Crystal  Space group  System  Theory  Remark  Result
TaSi  P-6m2  -  DFT-PBEsol  -  volume 16 Å³/atom
orthorhombic calcium metagermanate perovskite  -  biaxial ε_∥ = -0.75%, (100) plane  GW (G0W0@HSE06)  -  calculated smallest direct gap 5.221 eV
HfTaSi  Ima2  -  DFT-r2SCAN  -  lowest optical phonon at the zone centre (negative if imaginary) 111.7 cm⁻¹
Al1 Ga4 N5  #160  -  PET-OMAD-S (machine-learned potential)  -  formation energy -0.8 eV/atom
Mg2 S2 Se3 Te1 Zn4  #1  -  r²SCANh+SOC  -  calculated band gap 2.9 eV
Ag1 Ca2 Pd2  #71  -  DFT-r2SCAN  -  lattice constant a 4.486 Å; lattice constant b 5.776 Å; lattice constant c 8.412 Å; density 6.108 g/cm³; mean distance to the nearest neighbour 2.794 Å
Xe  P63/mmc  at 4.5 GPa  vdW-DF3-opt1  without LO-TO splitting  highest zone-center phonon frequency 104 cm-1
Ag1 As1 S2 Tl2  #119  pressure: 1 GPa  B1WC  doubtful: the k-mesh, or the interpolation on it, may be too coarse  calculated smallest direct gap 0.275 eV
Hf1 Mo2 Zr1  #123  keeping the HfTaMo2 lattice  TPSS  -  density of states within about 0.2 eV of the Fermi level 1.533 states/eV per atom; mean Fermi velocity 4.211 10⁵ m/s
lithium metavanadate (LiVO3)  #8  -  r²SCAN+D3(BJ)-ATM  -  lowest optical phonon at the zone centre (negative if imaginary) 16.84 cm⁻¹; mean electronic relative permittivity 2.818; long-wavelength refractive index (mean over directions) 1.679
In1 Sc3 Te6 Tl2  #12  -  PET-MAD-S 1.6 (machine-learned potential)  without LO-TO splitting  highest zone-center phonon frequency 228 cm-1
TaW4  R-3m  -1% biaxial strain in the (11-20) plane  HISS  -  calculated band gap 0.0 eV
Ir1 Pt1 Rh1 Ti1  #47  -  DFT-r2SCAN  -  density of states within about 0.2 eV of the Fermi level 0.450 states/eV per atom; mean Fermi velocity 5.594 10⁵ m/s
Ga6 In1 N7  #160  -  DFT-PBEsol  -  lowest optical phonon at the zone centre (negative if imaginary) 54.24 cm⁻¹
Li3NbSeTe3  R3m  -  DFT-PBEsol  -  formation energy -0.6 eV/atom
MoSi2-type Ti2Pd  #139  biaxial ε_∥ = -1.5%, (110) plane  DFT-HSE06  -  density of states within about 0.2 eV of the Fermi level 0.442 states/eV per atom; mean Fermi velocity 5.811 10⁵ m/s; energy relative to the unstrained cell 6.221 meV/atom; mean in-plane stress, positive in tension -4.075 GPa
Ca3IrAl3Si2  P-62m  -  DFT-r2SCAN  doubtful  density of states within about 0.2 eV of the Fermi level 0.656 states/eV per atom
Sc6 Si1 Sn2 Te3  #12  -  DFT-PBEsol  -  lowest optical phonon at the zone centre (negative if imaginary) 65.36 cm⁻¹
SrHfN2  P4/nmm  on the lattice of SrTiN2  ωB97X  -  calculated band gap 7.0 eV
yttrium monoaluminate (YAlO3)  #62  pressure: 9 GPa  DFT-HSE06  -  calculated band gap 7.4 eV
Gd2 Ge1 Mn2 Si5  #38  -  DFT-HSE06  doubtful  volume 18 Å³/atom
Ba1 O5 Sr4  #12  -  DFT-r2SCAN  without LO-TO splitting  highest zone-center phonon frequency 411 cm-1
SrCaZnS3  C2/c  -  rev-vdW-DF2  -  mean electron effective mass 0.27 m_e
Ir5 Ta1  #12  -  DFT-r2SCAN  -  lowest optical phonon at the zone centre (negative if imaginary) 110.1 cm⁻¹
Co4 Fe3 Ge2  #164  -  PBEsol+DMFT  -  calculated band gap 0.0 eV
As4 Mg2 Pb3 Sn1  #6  -  AM05  doubtful: it includes the strain energy of another functional's geometry  formation energy -0.2 eV/atom
HfPb2GeO8  Cmm2  on the lattice of HfSn2GeO8  TPSSh  -  calculated smallest direct gap 1.977 eV
Ba1 Ga2 Ni1 Rh1  #119  -  rVV10  -  formation energy -0.5 eV/atom
Al3 V2 Zn3  #21  -  DFT-HSE06  doubtful  shear modulus (Hill average) 69.29 GPa; Young's modulus (Hill average) 170.6 GPa; highest zone-centre vibration of the computed cell 343.6 cm⁻¹; Poisson's ratio (Hill average) 0.231; longitudinal speed of sound in a polycrystal 6.095 km/s; transverse speed of sound in a polycrystal 3.606 km/s
Ru1 Si1 Y1  #129  -  DFT-HSE06  -  bulk modulus 110 GPa
Al3 S1 Se1  #10  -  DFT-PBEsol  -  volume 19 Å³/atom
As1 Ir2 Sb1 Te2  #6  -  mBEEF  -  calculated band gap 0.0 eV